DFT results

Crystal; Symmetry; Method; Result
Pt5Nb4Mg; P4/mmm, tetragonal; DFT (r2SCAN); "interband ε2 (3 eV) 16; interband ε2 (5 eV) 12"
AuMg11Sr; C2/m, monoclinic; DFT (r2SCAN); "elastic constant (C11) 80.2 GPa; elastic constant (C12) 20.7 GPa; elastic constant (C13) 20.5 GPa; elastic constant (C22) 73.1 GPa; elastic constant (C23) 31.6 GPa; elastic constant (C33) 67.9 GPa"